{"compound": "monoclinic HfO₂", "space_group": "P2₁/c, no. 14", "system": "Rh substitutional on Hf, total magnetization (μB): 1 for q = 0, 0 for q = -1", "method": "DD-r2SCAN", "remark": "such values missed their lab check", "emission bandwidth at 0 K for electron capture by a center of charge 0 [eV]": 0.53}